r2SCAN+rVV10 predicts that BaTe₂O₆ (Cmcm, no. 63) has a modulus of rigidity (G) of 41 GPa and an elastic modulus (E) of 107 GPa.
r2SCAN+rVV10 predicts that Mg₄Al₆O₁₃ (I4̄3m, no. 217) has a modulus of rigidity (G) of 50 GPa and an elastic modulus (E) of 131 GPa.